La2AsTe (No. 166) / HSE06 hybrid DFT / E_f: -1.9 eV atom⁻¹
ordered Cd0.2Hg0.8Se (No. 82) / N12 / E_f: -0.2 eV atom⁻¹
Ag2PbGeCl6 (No. 146) / HSE06 hybrid DFT / E_f: -0.8 eV atom⁻¹
Hf4RuAlC2 (P-6m2) / HSE06 hybrid DFT / E_f: -0.7 eV atom⁻¹
Hg3ZnSe2Te2 (No. 25) / PET-OMat-S (machine-learned potential) / E_f: -0.3 eV atom⁻¹
ZnIr2Sn2 (No. 164) / HSE06 hybrid DFT / E_f: -0.3 eV atom⁻¹
MgYNO (No. 26) / r2SCAN meta-GGA / E_f: -2.3 eV atom⁻¹
SnZr2S2Se4 (No. 5) / rVV10 / E_f: -1.0 eV atom⁻¹
Y3TaSe7 (No. 63) / MACE-MPA-0 (machine-learned potential) / E_f: -1.4 eV atom⁻¹
ZnAgAl2 (P4/mmm) / HSE06 hybrid DFT (remark: doubtful: it includes the strain energy of another functional's geometry) / E_f: 0.0 eV atom⁻¹
Ga4NP2As (Pmm2) / vdW-DF2 / E_f: -0.3 eV atom⁻¹
Na2GeClBr3 (No. 71) / AM05 / E_f: -1.1 eV atom⁻¹
Y3HfAl8 (P3m1) / BEEF-vdW / E_f: -0.5 eV atom⁻¹
YNbAl4 (No. 216) / MACE-MPA-0 (machine-learned potential) / E_f: -0.4 eV atom⁻¹
BaMg7O8 (No. 187) / r2SCAN meta-GGA / E_f: -2.5 eV atom⁻¹
KNbS2 (No. 187) / DFT (PBEsol) / E_f: -1.3 eV atom⁻¹
AgCaAsO4 (No. 82) / PBEsol+D3 (remark: doubtful: it includes the strain energy of another functional's geometry) / E_f: -1.5 eV atom⁻¹
V2Te (I4/mmm) / DFT (PBEsol) / E_f: 0.0 eV atom⁻¹
RbCa2O6At (No. 148) / r²SCAN+D3(BJ)-ATM / E_f: -1.8 eV atom⁻¹
Zr4AuCu (No. 65) / HSE06 hybrid DFT / E_f: -0.3 eV atom⁻¹
TaNb2Ge6 (No. 21) / DFT-LDA (remark: doubtful: it includes the strain energy of another functional's geometry) / E_f: -0.4 eV atom⁻¹
Ti3Ru2CoAl3 (No. 189) / DFT (PBEsol) / E_f: -0.5 eV atom⁻¹
YCuTe2 (No. 164) / DFT (PBEsol) / E_f: -0.8 eV atom⁻¹
Hf3Se4Te2 (No. 12) / optB88-vdW / E_f: -1.2 eV atom⁻¹